Relaxed structures from a DFT study of these cases:
- a layer of atomic H on the TiN(100) surface; 9.8 H atoms/nm²
- subsurface interstitial H under the TiN(100) surface
- inward diffusion of H at the TiN(100) surface
- outward diffusion of H at the TiN(100) surface
- the transition state for diffusion of H into the TiN(100) surface

They can include metastable forms, forms that only their symmetry keeps from distorting, and reference structures, such as a clean host or a free molecule. Many lattices were held, and may come from another functional. Learned potentials proposed many of the starting structures, and made any amorphous part.

A slab (7 H, 48 N and 48 Ti atoms), relaxed in rev-vdW-DF2 with the first 32 atoms held:
103
Lattice="8.4645 0 0 0 8.4645 0 0 0 24.1" pbc="T T F"
N 0 0 5.5
Ti 2.116 0 5.5
N 4.232 0 5.5
Ti 6.348 0 5.5
Ti 0 2.116 5.5
N 2.116 2.116 5.5
Ti 4.232 2.116 5.5
N 6.348 2.116 5.5
N 0 4.232 5.5
Ti 2.116 4.232 5.5
N 4.232 4.232 5.5
Ti 6.348 4.232 5.5
Ti 0 6.348 5.5
N 2.116 6.348 5.5
Ti 4.232 6.348 5.5
N 6.348 6.348 5.5
Ti 0 0 7.616
N 2.116 0 7.616
Ti 4.232 0 7.616
N 6.348 0 7.616
N 0 2.116 7.616
Ti 2.116 2.116 7.616
N 4.232 2.116 7.616
Ti 6.348 2.116 7.616
Ti 0 4.232 7.616
N 2.116 4.232 7.616
Ti 4.232 4.232 7.616
N 6.348 4.232 7.616
N 0 6.348 7.616
Ti 2.116 6.348 7.616
N 4.232 6.348 7.616
Ti 6.348 6.348 7.616
Ti 2.113 0 9.73
N 4.23 0.001 9.736
Ti 6.348 0.005 9.725
Ti 0.002 2.111 9.728
N 2.117 2.116 9.728
Ti 4.232 2.115 9.722
N 6.35 2.118 9.737
N 0.001 4.23 9.732
Ti 2.116 4.23 9.72
N 4.234 4.234 9.735
Ti 6.352 4.231 9.716
Ti 0.001 6.35 9.721
N 2.115 6.347 9.737
N 6.347 6.349 9.733
Ti 4.228 6.352 9.719
N 8.463 8.462 9.73
N 6.346 0.004 11.808
N 0.003 2.111 11.84
N 4.235 2.119 11.806
N 2.119 4.229 11.808
N 6.355 4.237 11.823
N 8.461 6.343 11.824
N 4.227 6.351 11.801
N 2.111 8.463 11.838
Ti 4.229 -0.001 11.863
Ti 8.461 -0.001 11.856
Ti 2.12 2.111 11.857
Ti 6.348 2.119 11.864
Ti 0.003 4.225 11.854
Ti 4.24 4.239 11.855
Ti 2.121 6.346 11.866
Ti 6.334 6.355 11.852
Ti 2.068 0.039 13.936
Ti 6.381 0.02 13.901
Ti 0.046 2.073 13.949
Ti 4.205 2.114 13.903
N 0.062 4.162 13.915
Ti 2.114 4.196 13.91
Ti 6.388 4.23 13.933
Ti 0 6.357 13.937
Ti 4.204 6.364 13.891
N 6.278 6.407 13.905
N 4.223 0.007 13.963
N 2.125 2.114 13.968
N 6.356 2.13 13.975
N 4.253 4.244 13.959
N 2.104 6.348 13.969
N 8.456 8.451 13.982
H 7.4 5.303 15.017
Ti 6.263 2.158 15.943
Ti 4.276 4.266 15.938
Ti 2.148 6.277 15.936
Ti 6.302 6.314 15.934
Ti 4.297 8.436 15.922
Ti 8.426 4.315 15.975
N 4.249 2.115 16.095
Ti 2.257 2.25 16.067
N 8.443 2.153 16.134
N 2.131 4.253 16.094
N 4.23 6.355 16.104
Ti 8.328 8.314 16.102
N 6.323 8.451 16.106
N 0.063 6.383 16.249
N 2.151 8.448 16.171
N 6.288 4.171 16.256
H 0.187 1.872 17.128
H 1.895 0.222 17.164
H 0.047 0.169 17.867
H 2.058 2.098 17.855
H 0.42 4.012 18.247
H 8.232 4.408 18.283

A slab (7 H, 48 N and 48 Ti atoms), relaxed in rev-vdW-DF2 with the first 32 atoms held:
103
Lattice="8.4645 0 0 0 8.4645 0 0 0 24.1" pbc="T T F"
N 0 0 5.5
Ti 2.116 0 5.5
N 4.232 0 5.5
Ti 6.348 0 5.5
Ti 0 2.116 5.5
N 2.116 2.116 5.5
Ti 4.232 2.116 5.5
N 6.348 2.116 5.5
N 0 4.232 5.5
Ti 2.116 4.232 5.5
N 4.232 4.232 5.5
Ti 6.348 4.232 5.5
Ti 0 6.348 5.5
N 2.116 6.348 5.5
Ti 4.232 6.348 5.5
N 6.348 6.348 5.5
Ti 0 0 7.616
N 2.116 0 7.616
Ti 4.232 0 7.616
N 6.348 0 7.616
N 0 2.116 7.616
Ti 2.116 2.116 7.616
N 4.232 2.116 7.616
Ti 6.348 2.116 7.616
Ti 0 4.232 7.616
N 2.116 4.232 7.616
Ti 4.232 4.232 7.616
N 6.348 4.232 7.616
N 0 6.348 7.616
Ti 2.116 6.348 7.616
N 4.232 6.348 7.616
Ti 6.348 6.348 7.616
Ti 6.349 0.003 9.719
N 8.463 0.001 9.731
Ti 0 2.117 9.729
N 2.111 2.115 9.731
Ti 4.227 2.11 9.715
N 6.348 2.119 9.746
N 0.004 4.233 9.727
Ti 2.118 4.231 9.723
N 4.234 4.23 9.745
Ti 6.353 4.236 9.712
N 2.117 6.347 9.742
Ti 4.23 6.347 9.721
Ti 0.006 6.351 9.724
N 6.349 6.354 9.734
Ti 2.112 8.461 9.719
N 4.231 8.458 9.735
N 6.348 0.01 11.813
N 4.177 2.058 11.758
N 8.457 2.118 11.85
N 2.123 4.229 11.84
N 6.406 4.289 11.754
N 4.234 6.339 11.813
N 0.004 6.351 11.817
N 2.11 8.461 11.838
Ti 2.105 2.111 11.873
Ti 6.344 2.122 11.876
Ti 0.01 4.237 11.859
Ti 4.24 4.229 11.879
Ti 2.12 6.348 11.883
Ti 6.35 6.358 11.859
Ti 4.232 8.452 11.871
Ti 8.463 8.463 11.861
H 5.292 3.173 12.922
Ti 2.077 0.031 13.949
Ti 4.219 2.125 13.907
Ti 2.064 4.203 13.95
Ti 6.366 4.214 13.897
Ti 0.006 6.347 13.917
Ti 4.204 6.361 13.907
Ti 6.39 8.456 13.913
N 4.234 0.007 13.964
Ti 0.055 2.109 13.97
N 2.133 2.115 13.964
N 6.421 2.051 14.05
N 8.45 4.228 13.973
N 4.164 4.301 14.044
N 6.339 6.335 13.956
N 2.108 6.351 13.977
N 0.003 8.462 13.976
Ti 6.301 6.349 15.933
Ti 2.15 6.354 15.936
Ti 4.315 8.429 15.931
Ti 2.295 2.124 16.047
Ti 6.29 2.099 15.965
Ti 4.306 4.281 15.962
N 4.269 2.113 16.11
N 8.444 2.116 16.149
N 6.326 4.238 16.117
Ti 8.308 4.335 16.078
N 8.45 6.344 16.105
N 4.223 6.355 16.128
Ti 8.321 8.344 16.084
N 6.329 8.451 16.128
N 2.149 4.254 16.212
N 2.15 8.446 16.202
H 1.804 0.159 17.191
H 0.274 2.097 17.157
H 1.758 4.105 17.192
H 2.084 2.101 17.835
H 0.116 0.029 17.858
H 0.121 4.204 17.853

A slab (7 H, 48 N and 48 Ti atoms), relaxed in rev-vdW-DF2 with the first 32 atoms held:
103
Lattice="8.4645 0 0 0 8.4645 0 0 0 24.1" pbc="T T F"
N 0 0 5.5
Ti 2.116 0 5.5
N 4.232 0 5.5
Ti 6.348 0 5.5
Ti 0 2.116 5.5
N 2.116 2.116 5.5
Ti 4.232 2.116 5.5
N 6.348 2.116 5.5
N 0 4.232 5.5
Ti 2.116 4.232 5.5
N 4.232 4.232 5.5
Ti 6.348 4.232 5.5
Ti 0 6.348 5.5
N 2.116 6.348 5.5
Ti 4.232 6.348 5.5
N 6.348 6.348 5.5
Ti 0 0 7.616
N 2.116 0 7.616
Ti 4.232 0 7.616
N 6.348 0 7.616
N 0 2.116 7.616
Ti 2.116 2.116 7.616
N 4.232 2.116 7.616
Ti 6.348 2.116 7.616
Ti 0 4.232 7.616
N 2.116 4.232 7.616
Ti 4.232 4.232 7.616
N 6.348 4.232 7.616
N 0 6.348 7.616
Ti 2.116 6.348 7.616
N 4.232 6.348 7.616
Ti 6.348 6.348 7.616
Ti 2.119 0 9.724
N 4.235 0.001 9.739
Ti 6.355 0.007 9.734
N 2.109 2.115 9.743
Ti 4.222 2.118 9.704
N 6.342 2.123 9.736
Ti 8.463 2.115 9.674
Ti 2.113 4.23 9.726
N 4.229 4.237 9.74
Ti 6.351 4.234 9.723
N 8.463 4.224 9.739
Ti 0.006 6.338 9.713
N 2.123 6.345 9.743
Ti 4.235 6.352 9.717
N 6.351 6.351 9.739
N 0.006 8.46 9.729
N 2.128 0.003 11.842
N 6.371 0.02 11.806
N 0.033 2.147 11.832
N 4.211 2.126 11.818
Ti 6.198 2.164 11.825
N 2.115 4.23 11.849
N 6.352 4.245 11.814
N 0.012 6.327 11.822
N 4.244 6.358 11.81
Ti 0.049 8.314 11.819
Ti 2.18 2.12 11.88
Ti 0.005 4.3 11.868
Ti 4.234 4.253 11.878
Ti 2.138 6.346 11.886
Ti 6.347 6.353 11.862
Ti 4.24 8.463 11.876
H 7.902 1.561 12.482
Ti 6.423 0.048 13.898
Ti 4.218 2.132 13.936
Ti 6.412 4.223 13.914
Ti 0.025 6.358 13.938
Ti 4.229 6.367 13.912
N 0.027 0.035 13.974
N 4.257 0.012 13.966
Ti 2.08 0.055 13.957
N 2.149 2.133 13.987
N 6.377 2.142 13.962
N 0.018 4.246 13.997
Ti 2.087 4.209 13.962
N 4.253 4.255 13.97
N 2.134 6.362 13.983
N 6.355 6.368 13.959
Ti 0.112 2.175 14.174
Ti 4.338 4.291 15.935
Ti 2.195 6.37 15.939
Ti 6.314 6.373 15.934
Ti 4.339 8.446 15.93
Ti 6.301 2.134 15.954
N 6.348 0.012 16.115
Ti 2.328 2.133 16.079
N 4.301 2.135 16.115
N 6.345 4.264 16.125
Ti 8.333 4.385 16.111
N 0.008 6.373 16.117
N 4.252 6.369 16.12
Ti 8.334 8.366 16.098
N 0.003 2.137 16.211
N 2.179 4.276 16.229
N 2.179 8.463 16.22
H 1.807 0.141 17.205
H 0.33 2.169 17.209
H 1.826 4.127 17.218
H 0.143 0.03 17.869
H 2.136 2.135 17.87
H 0.127 4.236 17.884

A slab (7 H, 48 N and 48 Ti atoms), relaxed in rev-vdW-DF2 with the first 32 atoms held:
103
Lattice="8.4645 0 0 0 8.4645 0 0 0 24.1" pbc="T T F"
N 0 0 5.5
Ti 2.116 0 5.5
N 4.232 0 5.5
Ti 6.348 0 5.5
Ti 0 2.116 5.5
N 2.116 2.116 5.5
Ti 4.232 2.116 5.5
N 6.348 2.116 5.5
N 0 4.232 5.5
Ti 2.116 4.232 5.5
N 4.232 4.232 5.5
Ti 6.348 4.232 5.5
Ti 0 6.348 5.5
N 2.116 6.348 5.5
Ti 4.232 6.348 5.5
N 6.348 6.348 5.5
Ti 0 0 7.616
N 2.116 0 7.616
Ti 4.232 0 7.616
N 6.348 0 7.616
N 0 2.116 7.616
Ti 2.116 2.116 7.616
N 4.232 2.116 7.616
Ti 6.348 2.116 7.616
Ti 0 4.232 7.616
N 2.116 4.232 7.616
Ti 4.232 4.232 7.616
N 6.348 4.232 7.616
N 0 6.348 7.616
Ti 2.116 6.348 7.616
N 4.232 6.348 7.616
Ti 6.348 6.348 7.616
N 8.462 0.002 9.692
Ti 0.006 2.126 9.725
N 2.119 2.116 9.736
Ti 4.232 2.119 9.721
N 6.35 2.115 9.737
N 0.001 4.233 9.731
Ti 2.119 4.236 9.726
N 4.233 4.231 9.739
Ti 6.347 4.23 9.718
Ti 0.007 6.34 9.729
N 2.116 6.349 9.748
Ti 4.227 6.342 9.725
N 6.349 6.346 9.739
Ti 2.121 8.461 9.719
N 4.231 8.463 9.738
Ti 6.34 8.462 9.713
Ti 8.434 0.039 11.695
N 0.005 2.115 11.845
N 4.241 2.113 11.814
N 2.118 4.23 11.843
N 6.351 4.224 11.81
N 4.232 6.344 11.815
N 8.458 6.348 11.83
N 6.348 8.458 11.811
N 2.117 0.006 11.854
Ti 2.113 2.099 11.873
Ti 6.363 2.101 11.864
Ti 0.004 4.216 11.856
Ti 4.237 4.235 11.874
Ti 6.362 6.349 11.862
Ti 2.106 6.36 11.895
Ti 4.24 8.453 11.861
H 0.606 7.871 13.373
Ti 4.226 2.101 13.913
Ti 6.383 4.202 13.909
Ti 4.223 6.339 13.907
Ti 6.328 8.448 13.917
N 8.461 0.011 14.013
Ti 2.258 0.061 14.019
N 2.139 2.119 13.97
N 6.374 2.094 13.968
Ti 0.061 2.159 13.97
N 0.009 4.182 13.984
Ti 2.095 4.192 13.951
N 4.242 4.223 13.967
Ti 8.439 6.182 13.959
N 2.108 6.347 13.995
N 6.343 6.323 13.963
N 4.278 8.451 13.956
Ti 6.3 2.092 15.938
Ti 4.325 4.242 15.934
Ti 2.164 6.334 15.947
Ti 6.315 6.311 15.948
Ti 4.335 8.409 15.953
Ti 2.311 2.095 16.057
N 4.289 2.095 16.118
N 8.453 2.077 16.146
N 6.333 4.203 16.118
Ti 8.323 4.291 16.102
N 4.239 6.324 16.124
N 8.456 6.315 16.13
Ti 8.314 8.305 16.145
N 6.35 8.427 16.133
N 2.166 4.228 16.215
N 2.17 8.418 16.217
H 1.852 0.192 17.201
H 0.268 2.089 17.158
H 1.818 4.079 17.205
H 2.106 2.074 17.846
H 0.142 0.027 17.897
H 0.116 4.166 17.875

A slab (7 H, 48 N and 48 Ti atoms), relaxed in rev-vdW-DF2 with the first 32 atoms held:
103
Lattice="8.4645 0 0 0 8.4645 0 0 0 24.1" pbc="T T F"
N 0 0 5.5
Ti 2.116 0 5.5
N 4.232 0 5.5
Ti 6.348 0 5.5
Ti 0 2.116 5.5
N 2.116 2.116 5.5
Ti 4.232 2.116 5.5
N 6.348 2.116 5.5
N 0 4.232 5.5
Ti 2.116 4.232 5.5
N 4.232 4.232 5.5
Ti 6.348 4.232 5.5
Ti 0 6.348 5.5
N 2.116 6.348 5.5
Ti 4.232 6.348 5.5
N 6.348 6.348 5.5
Ti 0 0 7.616
N 2.116 0 7.616
Ti 4.232 0 7.616
N 6.348 0 7.616
N 0 2.116 7.616
Ti 2.116 2.116 7.616
N 4.232 2.116 7.616
Ti 6.348 2.116 7.616
Ti 0 4.232 7.616
N 2.116 4.232 7.616
Ti 4.232 4.232 7.616
N 6.348 4.232 7.616
N 0 6.348 7.616
Ti 2.116 6.348 7.616
N 4.232 6.348 7.616
Ti 6.348 6.348 7.616
N 0.001 -0.001 9.731
N 4.233 0.005 9.735
Ti 6.352 0.006 9.716
Ti 0 2.113 9.724
N 2.115 2.111 9.732
Ti 4.231 2.119 9.72
N 6.349 2.117 9.74
Ti 2.11 4.228 9.715
N 4.23 4.235 9.745
Ti 6.347 4.23 9.72
N 8.458 4.231 9.727
Ti 0.004 6.348 9.729
N 2.119 6.346 9.75
N 6.354 6.349 9.735
Ti 4.236 6.353 9.713
Ti 2.115 8.461 9.721
N 6.354 0.003 11.809
N 4.232 2.124 11.813
N 8.462 2.112 11.848
N 2.058 4.174 11.777
N 6.341 4.235 11.813
N 0.01 6.347 11.818
N 4.287 6.402 11.758
N 2.117 8.456 11.841
Ti 4.242 0.005 11.87
Ti 2.115 2.105 11.871
Ti 6.345 2.117 11.87
Ti 4.231 4.243 11.879
Ti 8.455 4.231 11.858
Ti 2.125 6.345 11.889
Ti 6.358 6.352 11.858
Ti 8.463 8.462 11.861
H 3.146 5.274 12.936
Ti 6.384 0.01 13.905
Ti 4.206 2.104 13.917
Ti 2.076 4.206 13.942
Ti 6.399 4.216 13.91
Ti 4.195 6.33 13.89
Ti 8.456 6.353 13.92
N 8.458 0.008 13.976
Ti 2.069 0.051 13.95
Ti 0.043 2.114 13.967
N 2.12 2.13 13.963
N 6.356 2.112 13.971
N 0.006 4.228 13.976
N 4.304 4.175 14.04
N 6.324 6.35 13.956
N 4.237 8.447 13.961
N 2.052 6.42 14.06
Ti 6.288 2.105 15.939
Ti 6.302 6.345 15.931
Ti 4.312 8.433 15.927
Ti 2.296 2.113 16.045
Ti 4.33 4.247 15.959
Ti 2.151 6.36 15.965
N 4.276 2.107 16.122
N 8.445 2.114 16.135
N 6.336 4.233 16.128
Ti 8.319 4.345 16.08
N 4.229 6.346 16.111
N 8.446 6.351 16.114
Ti 8.31 8.357 16.085
N 6.324 8.452 16.113
N 2.157 4.253 16.205
N 2.15 8.447 16.22
H 0.248 2.123 17.15
H 1.807 0.184 17.205
H 1.787 4.085 17.187
H 2.088 2.115 17.834
H 0.085 0.055 17.859
H 0.122 4.184 17.853

A slab (7 H, 48 N and 48 Ti atoms), relaxed in rev-vdW-DF2 with the first 32 atoms held:
103
Lattice="8.4645 0 0 0 8.4645 0 0 0 24.1" pbc="T T F"
N 0 0 5.5
Ti 2.116 0 5.5
N 4.232 0 5.5
Ti 6.348 0 5.5
Ti 0 2.116 5.5
N 2.116 2.116 5.5
Ti 4.232 2.116 5.5
N 6.348 2.116 5.5
N 0 4.232 5.5
Ti 2.116 4.232 5.5
N 4.232 4.232 5.5
Ti 6.348 4.232 5.5
Ti 0 6.348 5.5
N 2.116 6.348 5.5
Ti 4.232 6.348 5.5
N 6.348 6.348 5.5
Ti 0 0 7.616
N 2.116 0 7.616
Ti 4.232 0 7.616
N 6.348 0 7.616
N 0 2.116 7.616
Ti 2.116 2.116 7.616
N 4.232 2.116 7.616
Ti 6.348 2.116 7.616
Ti 0 4.232 7.616
N 2.116 4.232 7.616
Ti 4.232 4.232 7.616
N 6.348 4.232 7.616
N 0 6.348 7.616
Ti 2.116 6.348 7.616
N 4.232 6.348 7.616
Ti 6.348 6.348 7.616
Ti 2.111 0.006 9.722
N 4.231 0 9.735
Ti 6.353 0.002 9.717
N 8.462 0 9.718
Ti 0.004 2.121 9.738
N 2.117 2.118 9.728
Ti 4.231 2.118 9.724
N 6.35 2.115 9.74
N 0.001 4.233 9.734
Ti 2.116 4.227 9.731
N 4.233 4.233 9.742
Ti 6.349 4.23 9.72
Ti 0.005 6.344 9.726
N 2.116 6.348 9.738
Ti 4.229 6.346 9.72
N 6.349 6.348 9.738
N 2.116 0.004 11.781
N 0.005 2.117 11.845
Ti 2.127 2.128 11.847
N 4.232 2.116 11.818
N 2.116 4.23 11.849
N 6.353 4.23 11.813
N 0.002 6.349 11.818
N 4.232 6.347 11.814
N 6.348 8.463 11.808
Ti 8.442 8.459 11.821
Ti 6.343 2.111 11.875
Ti 4.24 4.233 11.881
Ti 8.463 4.235 11.87
Ti 2.125 6.347 11.879
Ti 6.342 6.352 11.866
Ti 4.242 8.461 11.871
Ti 2.069 0.015 13.834
Ti 6.397 0.008 13.908
N 8.439 0.005 13.919
Ti 0.05 2.13 13.947
Ti 4.186 2.091 13.925
Ti 6.399 4.221 13.914
Ti 0.034 6.357 13.919
Ti 4.199 6.353 13.915
N 2.122 2.123 13.992
N 6.349 2.115 13.973
N 0.005 4.239 13.98
Ti 2.075 4.218 13.962
N 4.241 4.226 13.969
N 6.348 6.347 13.957
N 2.121 6.359 14.014
N 4.243 8.45 13.969
H 1.567 0.347 15.449
Ti 6.288 2.089 15.936
Ti 4.316 4.248 15.925
Ti 6.331 6.361 15.928
Ti 2.176 6.44 16.039
Ti 4.3 8.414 15.978
N 4.264 2.095 16.102
N 6.339 4.227 16.103
Ti 8.353 4.361 16.081
N 4.265 6.316 16.094
N 0.012 6.369 16.119
N 6.34 8.457 16.069
Ti 2.252 1.856 16.167
N 0.004 2.096 16.17
N 2.156 4.287 16.156
Ti 8.398 8.382 16.227
H 1.968 3.941 17.139
N 2.381 8.318 17.057
H 0.149 2.344 17.183
H 2.11 2.363 17.871
H 0.044 4.152 17.856
H 8.132 0.038 17.96
H 2.472 8.291 18.088

A slab (7 H, 48 N and 48 Ti atoms), relaxed in rev-vdW-DF2 with the first 32 atoms held:
103
Lattice="8.4645 0 0 0 8.4645 0 0 0 24.1" pbc="T T F"
N 0 0 5.5
Ti 2.116 0 5.5
N 4.232 0 5.5
Ti 6.348 0 5.5
Ti 0 2.116 5.5
N 2.116 2.116 5.5
Ti 4.232 2.116 5.5
N 6.348 2.116 5.5
N 0 4.232 5.5
Ti 2.116 4.232 5.5
N 4.232 4.232 5.5
Ti 6.348 4.232 5.5
Ti 0 6.348 5.5
N 2.116 6.348 5.5
Ti 4.232 6.348 5.5
N 6.348 6.348 5.5
Ti 0 0 7.616
N 2.116 0 7.616
Ti 4.232 0 7.616
N 6.348 0 7.616
N 0 2.116 7.616
Ti 2.116 2.116 7.616
N 4.232 2.116 7.616
Ti 6.348 2.116 7.616
Ti 0 4.232 7.616
N 2.116 4.232 7.616
Ti 4.232 4.232 7.616
N 6.348 4.232 7.616
N 0 6.348 7.616
Ti 2.116 6.348 7.616
N 4.232 6.348 7.616
Ti 6.348 6.348 7.616
N 4.233 0.001 9.739
Ti 6.345 0.001 9.719
Ti 0.005 2.117 9.727
N 2.119 2.117 9.722
Ti 4.231 2.121 9.722
N 6.35 2.116 9.736
N 0 4.232 9.729
Ti 2.116 4.235 9.727
N 4.233 4.234 9.74
Ti 6.348 4.232 9.721
Ti 0.002 6.347 9.723
N 2.116 6.348 9.741
Ti 4.229 6.345 9.724
N 6.348 6.349 9.739
Ti 2.118 8.463 9.724
N 8.463 8.463 9.733
N 2.115 0.005 11.812
N 6.348 0.003 11.811
N 0.003 2.115 11.787
Ti 2.136 2.116 11.831
N 4.234 2.12 11.817
N 2.114 4.234 11.846
N 6.35 4.235 11.82
N 4.229 6.352 11.815
N 8.462 6.351 11.819
Ti 4.236 -0.001 11.866
Ti 6.345 2.108 11.871
Ti 4.235 4.239 11.88
Ti 8.463 4.245 11.858
Ti 2.116 6.359 11.881
Ti 6.344 6.361 11.868
Ti 8.456 8.447 11.851
Ti 0.04 2.146 13.823
Ti 2.101 0.036 13.908
Ti 6.368 0.034 13.914
N 2.14 2.121 13.941
Ti 4.206 2.141 13.928
Ti 6.388 4.216 13.929
Ti 4.209 6.343 13.913
Ti 8.461 6.29 13.932
N 4.232 0.007 13.969
N 6.354 2.121 13.991
Ti 2.061 4.187 13.955
N 4.226 4.245 13.976
N 8.461 4.218 14.009
N 2.106 6.35 13.979
N 6.335 6.36 13.963
N 8.456 8.449 13.957
H 0.51 1.684 15.418
Ti 4.25 0.004 15.941
Ti 4.29 4.263 15.935
Ti 2.106 6.446 15.941
Ti 6.321 6.412 15.931
Ti 8.42 0.043 16.006
Ti 6.326 2.1 16.008
N 2.116 0.005 16.129
N 6.324 0.018 16.104
N 4.25 2.121 16.072
N 6.313 4.27 16.115
N 4.216 6.363 16.107
N 8.441 6.411 16.066
Ti 2.11 2.014 16.202
N 2.117 4.265 16.198
Ti 8.322 4.308 16.212
N 8.228 2.183 17.026
H 1.944 4.085 17.222
H 2.369 2.213 17.944
H 0.102 4.631 17.948
H 8.183 2.235 18.058
H 0.003 7.68 18.428
H 0.239 8.393 18.546

A slab (7 H, 48 N and 48 Ti atoms), relaxed in rev-vdW-DF2 with the first 32 atoms held:
103
Lattice="8.4645 0 0 0 8.4645 0 0 0 24.1" pbc="T T F"
N 0 0 5.5
Ti 2.116 0 5.5
N 4.232 0 5.5
Ti 6.348 0 5.5
Ti 0 2.116 5.5
N 2.116 2.116 5.5
Ti 4.232 2.116 5.5
N 6.348 2.116 5.5
N 0 4.232 5.5
Ti 2.116 4.232 5.5
N 4.232 4.232 5.5
Ti 6.348 4.232 5.5
Ti 0 6.348 5.5
N 2.116 6.348 5.5
Ti 4.232 6.348 5.5
N 6.348 6.348 5.5
Ti 0 0 7.616
N 2.116 0 7.616
Ti 4.232 0 7.616
N 6.348 0 7.616
N 0 2.116 7.616
Ti 2.116 2.116 7.616
N 4.232 2.116 7.616
Ti 6.348 2.116 7.616
Ti 0 4.232 7.616
N 2.116 4.232 7.616
Ti 4.232 4.232 7.616
N 6.348 4.232 7.616
N 0 6.348 7.616
Ti 2.116 6.348 7.616
N 4.232 6.348 7.616
Ti 6.348 6.348 7.616
N 4.225 -0.001 9.745
Ti 6.339 0.005 9.707
N 8.46 0.007 9.728
Ti 0.003 2.119 9.732
N 2.115 2.109 9.74
Ti 4.229 2.113 9.727
N 6.347 2.122 9.742
N 0 4.236 9.731
Ti 2.117 4.222 9.711
N 4.237 4.23 9.741
Ti 6.353 4.235 9.716
N 2.123 6.342 9.737
Ti 0.007 6.356 9.744
Ti 4.235 6.352 9.727
N 6.352 6.351 9.739
Ti 2.114 8.462 9.672
N 2.147 0.036 11.825
N 6.328 0.011 11.816
Ti 8.321 0.053 11.822
N 4.232 2.116 11.824
N 2.123 4.209 11.844
N 6.358 4.244 11.812
Ti 2.167 6.195 11.835
N 0.02 6.37 11.815
N 4.245 6.35 11.814
Ti 4.298 0.002 11.882
N 0.002 2.13 11.854
Ti 6.343 2.133 11.876
Ti 2.121 2.184 11.876
Ti 0.001 4.236 11.862
Ti 4.251 4.234 11.881
Ti 6.349 6.352 11.865
H 1.567 7.894 12.471
Ti 6.393 0.026 13.93
Ti 4.201 2.123 13.928
Ti 6.403 4.242 13.918
Ti 0.041 6.384 13.908
Ti 4.206 6.373 13.908
N 0.02 0.032 13.976
N 4.253 0.015 13.978
Ti 0.07 2.123 13.977
N 2.134 2.145 13.983
N 6.361 2.136 13.978
N 0.01 4.25 13.978
Ti 2.081 4.219 13.979
N 4.25 4.251 13.974
N 2.135 6.37 13.968
N 6.352 6.365 13.962
Ti 2.122 0.087 14.17
Ti 6.296 2.143 15.942
Ti 4.338 4.285 15.937
Ti 6.318 6.363 15.935
Ti 2.178 6.382 15.957
Ti 4.331 8.451 15.964
N 6.343 0.014 16.116
Ti 2.305 2.13 16.083
N 4.291 2.142 16.13
N 6.345 4.259 16.119
Ti 8.329 4.37 16.081
N 0.003 6.37 16.104
N 4.248 6.364 16.124
Ti 8.333 8.373 16.102
N 8.456 2.138 16.151
N 2.166 4.278 16.196
N 2.166 8.46 16.295
H 0.24 2.172 17.169
H 1.814 4.111 17.184
H 1.771 0.218 17.259
H 0.069 0.074 17.881
H 2.111 2.182 17.87
H 0.124 4.219 17.856

A slab (7 H, 48 N and 48 Ti atoms), relaxed in rev-vdW-DF2 with the first 32 atoms held:
103
Lattice="8.4645 0 0 0 8.4645 0 0 0 24.1" pbc="T T F"
N 0 0 5.5
Ti 2.116 0 5.5
N 4.232 0 5.5
Ti 6.348 0 5.5
Ti 0 2.116 5.5
N 2.116 2.116 5.5
Ti 4.232 2.116 5.5
N 6.348 2.116 5.5
N 0 4.232 5.5
Ti 2.116 4.232 5.5
N 4.232 4.232 5.5
Ti 6.348 4.232 5.5
Ti 0 6.348 5.5
N 2.116 6.348 5.5
Ti 4.232 6.348 5.5
N 6.348 6.348 5.5
Ti 0 0 7.616
N 2.116 0 7.616
Ti 4.232 0 7.616
N 6.348 0 7.616
N 0 2.116 7.616
Ti 2.116 2.116 7.616
N 4.232 2.116 7.616
Ti 6.348 2.116 7.616
Ti 0 4.232 7.616
N 2.116 4.232 7.616
Ti 4.232 4.232 7.616
N 6.348 4.232 7.616
N 0 6.348 7.616
Ti 2.116 6.348 7.616
N 4.232 6.348 7.616
Ti 6.348 6.348 7.616
Ti 2.12 0.006 9.719
N 4.238 0.001 9.735
Ti 6.352 0.003 9.72
Ti 0.005 2.113 9.727
N 2.118 2.121 9.731
Ti 4.235 2.121 9.717
N 6.351 2.115 9.74
Ti 2.113 4.234 9.723
N 4.231 4.234 9.74
Ti 6.347 4.227 9.715
N 8.463 4.226 9.727
Ti 4.229 6.348 9.72
N 6.343 6.348 9.734
Ti 8.462 6.344 9.72
N 0.002 8.462 9.737
N 2.115 6.35 9.75
N 6.36 0 11.813
N 2.171 0.058 11.778
N 4.239 2.122 11.813
N 2.113 4.24 11.843
N 6.347 4.229 11.809
N 8.405 6.291 11.757
N 4.223 6.351 11.813
N 0.006 2.108 11.852
Ti 2.123 2.127 11.87
Ti 6.348 2.118 11.871
Ti 4.24 4.24 11.875
Ti 8.458 4.227 11.857
Ti 6.336 6.344 11.859
Ti 2.114 6.354 11.89
Ti 0.01 8.452 11.872
Ti 4.241 8.463 11.872
H 1.069 7.397 12.924
Ti 2.071 0.027 13.942
Ti 6.372 0.016 13.911
Ti 4.205 2.115 13.916
Ti 6.39 4.226 13.908
Ti 0.014 6.368 13.909
Ti 4.236 6.353 13.906
Ti 0.048 2.129 13.975
N 2.123 2.104 13.962
N 6.352 2.123 13.97
N 0.002 4.24 13.974
Ti 2.078 4.182 13.95
N 4.243 4.236 13.965
N 6.354 6.35 13.956
N 4.228 8.464 13.964
N 8.406 0.07 14.055
N 2.181 6.282 14.068
Ti 6.279 2.128 15.938
Ti 4.324 4.259 15.933
Ti 6.299 6.349 15.935
Ti 4.312 8.438 15.933
Ti 2.289 2.123 16.048
Ti 2.191 6.341 15.971
N 6.323 0 16.129
N 4.272 2.12 16.112
N 8.443 2.125 16.147
N 6.334 4.243 16.117
Ti 8.324 4.355 16.085
N 4.239 6.347 16.13
N 8.451 6.355 16.104
Ti 8.298 8.357 16.108
N 2.158 4.253 16.222
N 2.155 8.446 16.206
H 1.78 0.149 17.188
H 0.237 2.146 17.162
H 1.819 4.057 17.21
H 2.107 2.119 17.839
H 0.143 0.062 17.878
H 0.092 4.188 17.86
